Computed values

[DFT (r2SCAN)] a-GeO (atomic ratio Ge:O = 33.3:66.7), Ga_Ge, site average (remark: the same calculation in HSE06 failed its lab check; a learned potential made the glass; only 2 of 6 sites gave a value): trap level E_t − E_v (-/2-) = 5.01 eV